crystal & space group & system & method & B$_0$ [GPa] \\
\hline
CoRh$_2$Ge & I4/mmm & - & LDA & 252 \\
AuGe$_4$P$_2$ & C2/m & - & SevenNet-0 (machine-learned potential) & 61 \\
GaIn$_3$P$_3$Sb & Amm2 & - & GGA-PBEsol & 62 \\
SnPdGd & P$\bar{6}$2m & - & GGA-PBEsol & 102 \\
gadolinium aluminum garnet (Gd$_3$Al$_5$O$_{12}$) & - & same cell size and shape as Gd$_3$Ga$_5$O$_{12}$ & GGA-PBEsol & 131 \\
Mn$_5$Si$_2$Al & I4/mmm & - & MACE-MPA-0 (machine-learned potential) & 143 \\
PbSi4O9 & C2 & - & MACE-MPA-0 (machine-learned potential) & 137 \\
PdNiBa$_2$O$_6$ & R3 & - & PET-OMat-S (machine-learned potential) & 76 \\
TaAgCu4 & F-43m & - & r²SCAN & 181 \\
MoPtSe2Te2 & P-3m1 & - & rVV10 & 41 \\
Cr6CSe2 & C2/m & - & PET-OMat-S (machine-learned potential) & 109 \\
Co$_3$MoSi$_5$ & I$\bar{4}$m2 & - & r²SCAN & 202 \\
AgKH$_3$ & I4/mmm & - & r²SCAN & 21 \\
Ca$_3$SeTe$_2$ & P$\bar{3}$m1 & same cell size and shape as Ca$_3$STe$_2$ & r²SCAN & 51 \\
Sn$_6$AuPt & R$\bar{3}$ & - & GGA-PBEsol & 69 \\
Ni$_2$CoSb$_8$ & P$\bar{1}$ & - & MACE-MPA-0 (machine-learned potential) & 81 \\